Computed values

Task: estimate the LDA result for Al at the Mn position in L12 MnPt3 [Pm-3m] (1 in 8).
Answer: ΔE_sub -2.0 eV

Q: What does rev-vdW-DF2 give for Te at the P position (site 2 of 2) in Ga4NP2As [Cm] (1 in 8) (remark: doubtful: it includes the strain energy of another functional's geometry)?
A: The ΔE_sub is 1.0 eV.

Q: What does SOGGA11 give for O substituting for Se in stannite Cu2CdSnSe4 [I-42m] (1 in 16) (remark: doubtful: it includes the strain energy of another functional's geometry)?
A: The ΔE_sub is -0.2 eV.

Task: estimate the LDA result for Br at the S position (3-fold site) in Bi4As2S3 [P-3m1] (1 in 12) (remark: doubtful: it includes the strain energy of another functional's geometry).
Answer: ΔE_sub -0.4 eV

Q: What does HSE06 give for N at the As position (site 3 of 4) in Ga6Al2As7Sb [Pmm2] (1 in 14) (remark: doubtful: it includes the strain energy of another functional's geometry)?
A: The ΔE_sub is 1.2 eV.

Q: What does r²SCAN give for N at the O position (next to 2 Ge) in YAlGeO5 [Pbam] (1 in 20)?
A: The ΔE_sub is 5.3 eV.

Task: estimate the r²SCAN+rVV10 result for Rb at the K position (site 1 of 2) in K2ScTlCl6 [R3] (1 in 8).
Answer: ΔE_sub -0.1 eV

Q: What does PBEsol give for Pd at the Rh position in Ca4RhAg3 [R-3m] (1 in 4)?
A: The ΔE_sub is -0.7 eV.